First-principles data

DFT (r2SCAN) predicts that the bound vacancy–fluorine pair in iridium (Ir) (Fm-3m) (F at a site neighboring 9 Ir) has a d_min(F-Ir) of 2.28 angstrom and a distance from F to the nearest ideal Ir lattice site (vacant) of 0.65 angstrom.
DFT (r2SCAN) gives fluorine diffusing interstitially in iridium oxide (IrO2) (P42/mnm) (highest-lying saddle-point configuration for fluorine migration in the [001] direction, with 4 Ir and 5 O beside the migrating atom) a d_min(F-Ir) of 2.12 angstrom, a d_min(F-O) of 2.12 angstrom, a shortest distance from F to any O site of the undistorted host lattice of 1.58 angstrom and a F jump distance of 1.63 angstrom.